First-principles data

| Crystal | Functional | Remark | Hf_Cu–V_Cu pair migration barrier along [1-10] [eV] | Hf_Cu–V_Cu pair migration barrier along [11-2] [eV] |
|---|---|---|---|---|
| intergranular hafnium diffusion along the Σ3(111)[1-10] symmetrical tilt boundary in fcc copper | r2SCAN | this method missed its lab check | 0.69 | 0.69 |